Computed values

transition-state theory on HSE06-D3(BJ)//r2SCAN+rVV10 gives MoCl5 adsorbed on a full inhibitor layer of acetylacetone (enol) (bound by Hacac + OH* → C5H7O2* + H2O; 2.8 per nm²), less one molecule per cell, on native oxide of Co metal (wurtzite CoO(0001) model, 5.7 bridging OH groups per nm²) (1.40 nm² cell, gas at 10 Pa) (remark: not checked against measurements; a surface atom is drawn up, over an unknown barrier; its electronic state is in doubt; with estimated vibrations) a log10(θ) at adsorption-desorption equilibrium for the intact molecule, 400 °C, reactions ignored of 0.0.
transition-state theory on ωB97M-V//r2SCAN+rVV10 gives tricarbonyl(cycloheptatriene)molybdenum adsorbed on a full inhibitor layer of butylphosphonic acid (bound by BuPO3H2 + OH* → PC4H10O3* + H2O; 3.4 per nm²) on amorphous SiO2 with 4.1 OH per nm² (1.45 nm² cell, gas at 10 Pa) (remark: not checked against measurements; one patch of a glass that a learned potential made; the slab has a lower form; with estimated vibrations) a log10(θ) at adsorption-desorption equilibrium for the intact molecule, 250 °C, reactions ignored of -8.0.
transition-state theory on optB88-vdW//r2SCAN+rVV10 predicts that MoCl5 adsorbed on a full inhibitor layer of aniline (bound by aniline → C6H6N* + H*; 2.7 per nm²), less one molecule per cell, on bare NiSi(010), in the setting Pnma, whose b is the shortest axis (1.13 nm² cell, gas at 10 Pa) (remark: not checked against measurements; the slab has a lower form; with estimated vibrations) has a log10(θ) at adsorption-desorption equilibrium for the intact molecule, 400 °C, reactions ignored of 0.0.
transition-state theory on r2SCAN+rVV10 predicts that isopropoxodimethylaluminium adsorbed on amorphous Al2O3 with 7.2 OH per nm² (1.11 nm² cell, gas at 10 Pa) (remark: not checked against measurements; includes a surface proton's move; one patch of a glass that a learned potential made; the slab has a lower form) has a log10(θ) at adsorption-desorption equilibrium for the intact molecule, 250 °C, reactions ignored of 0.0.
transition-state theory on optB88-vdW//r2SCAN+rVV10 gives tricarbonyl(trimethylenemethane)ruthenium adsorbed on a full inhibitor layer of ethanethiol (bound by EtSH → C2H5S* + ½ H2; 6.1 per nm²) on bare Cu(111) (1.48 nm² cell, gas at 10 Pa) (remark: not checked against measurements; with estimated vibrations) a log10(θ) at adsorption-desorption equilibrium for the intact molecule, 250 °C, reactions ignored of -10.5.
transition-state theory on optB88-vdW//r2SCAN+rVV10 gives (1,3-cyclohexadiene)(p-cymene)ruthenium adsorbed on a full inhibitor layer of acetylacetone (enol) (bound by Hacac + NH2* → C5H7O2* + NH3; 3.4 per nm²) on a-Si3N4 with 4.3 NH2/nm² and 4.3 NH/nm² (1.16 nm² cell, gas at 10 Pa) (remark: not checked against measurements; one patch of a glass that a learned potential made; the slab has a lower form; with estimated vibrations) a log10(θ) at adsorption-desorption equilibrium for the intact molecule, 250 °C, reactions ignored of -5.0.
transition-state theory on rev-vdW-DF2//r2SCAN+rVV10 predicts that bis(ethylcyclopentadienyl)ruthenium adsorbed on a full inhibitor layer of butanethiol (bound by BuSH → C4H9S* + ½ H2; 5.7 per nm²), less one molecule per cell, on Ru(0001) (clean surface) (1.57 nm² cell, gas at 10 Pa) (remark: not checked against measurements; with estimated vibrations) has a log10(θ) at adsorption-desorption equilibrium for the intact molecule, 250 °C, reactions ignored of -9.3.
transition-state theory on r2SCAN+rVV10 predicts that H2 adsorbed on amorphous HfO2 surface with OH groups at a density of 6.7 nm⁻², following the adsorption step Ru(DMBD)(CO)3 → Ru(DMBD)(CO)2* + CO (1.19 nm² cell, gas at 10 Pa) (remark: not checked against measurements; one patch of a glass that a learned potential made; the precursor's own reaction is doubtful) has a log10(θ) at adsorption-desorption equilibrium for the intact molecule, 250 °C, reactions ignored of -7.8.
transition-state theory on r2SCAN+rVV10 predicts that HfCl4 adsorbed on a full inhibitor layer of 2,2,6,6-tetramethyl-3,5-heptanedione (enol) (bound by Hthd → C11H19O2* + ½ H2; 1.3 per nm²) on W(110) (clean surface) (1.48 nm² cell, gas at 10 Pa) (remark: not checked against measurements; it binds more strongly between the inhibitors; rates may be too high at low temperature; with estimated vibrations) has a log10(θ) at adsorption-desorption equilibrium for the intact molecule, 250 °C, reactions ignored of -8.1.
transition-state theory on r2SCAN+rVV10 predicts that MoCl5 adsorbed on a full inhibitor layer of isopropanol (bound by iPrOH → C3H7O* + ½ H2; 3.9 per nm²) on Mo(110) (clean surface) (1.54 nm² cell, gas at 10 Pa) (remark: not checked against measurements; the inhibitors move aside, over an unknown barrier; with estimated vibrations) has a log10(θ) at adsorption-desorption equilibrium for the intact molecule, 400 °C, reactions ignored of 0.0.
transition-state theory on optB88-vdW//r2SCAN+rVV10 gives HfCl4 adsorbed on a full inhibitor layer of acetylacetone (enol) (bound by Hacac + OH* → C5H7O2* + H2O; 2.5 per nm²) on disordered RuO2 layer on Ru(0001), with 3.8 OH per nm² (a model of ruthenium's native oxide) (1.57 nm² cell, gas at 10 Pa) (remark: not checked against measurements; its electronic state is in doubt; one patch of a glass that a learned potential made; with estimated vibrations) a log10(θ) at adsorption-desorption equilibrium for the intact molecule, 250 °C, reactions ignored of 0.0.
transition-state theory on optB88-vdW//r2SCAN+rVV10 gives SiH4 adsorbed on NH2/OH/NH-terminated amorphous Si2N2O (1.7, 3.4 and 3.4 groups/nm², respectively) (1.18 nm² cell, gas at 10 Pa) (remark: not checked against measurements; one patch of a glass that a learned potential made; the slab has a lower form) a log10(θ) at adsorption-desorption equilibrium for the intact molecule, 250 °C, reactions ignored of -7.5.
transition-state theory on rev-vdW-DF2//r2SCAN+rVV10 predicts that bis(ethylcyclopentadienyl)ruthenium adsorbed on a full inhibitor layer of thiophene (bound by thiophene → C4H3S* + ½ H2; 3.9 per nm²) on bare TiN(100) (1.78 nm² cell, gas at 10 Pa) (remark: not checked against measurements; with estimated vibrations) has a log10(θ) at adsorption-desorption equilibrium for the intact molecule, 250 °C, reactions ignored of -7.5.
transition-state theory on r2SCAN+rVV10 gives BCl3 adsorbed on bare Si0.5Ge0.5(100), with buckled dimers (p(2×2)) (1.22 nm² cell, gas at 10 Pa) (remark: not checked against measurements; one random arrangement of the alloy) a log10(θ) at adsorption-desorption equilibrium for the intact molecule, 250 °C, reactions ignored of -8.0.
transition-state theory on r2SCAN+rVV10 predicts that bis(cyclopentadienyl)dimethylhafnium adsorbed on Pt(111) (clean surface) (1.07 nm² cell, gas at 10 Pa) (remark: a lower, reacted state exists; its electronic state is in doubt) has a log10(θ) at adsorption-desorption equilibrium for the intact molecule, 250 °C, reactions ignored of 0.0.
transition-state theory on rev-vdW-DF2//r2SCAN+rVV10 predicts that HfCl4 adsorbed on amorphous TiO2 surface bearing 4.1 OH groups per nm² (1.46 nm² cell, gas at 10 Pa) (remark: not checked against measurements; one patch of a glass that a learned potential made) has a log10(θ) at adsorption-desorption equilibrium for the intact molecule, 250 °C, reactions ignored of 0.0.
transition-state theory on optB88-vdW//r2SCAN+rVV10 gives MoCl5 adsorbed on a full inhibitor layer of butylphosphonic acid (bound by BuPO3H2 + H* → PC4H10O3* + H2; 5.1 per nm²), less one molecule per cell, on silicon (100) surface, 2×1 dimer reconstruction, with one hydrogen atom on each dimer atom (1.18 nm² cell, gas at 10 Pa) (remark: not checked against measurements; with estimated vibrations) a log10(θ) at adsorption-desorption equilibrium for the intact molecule, 400 °C, reactions ignored of -6.9.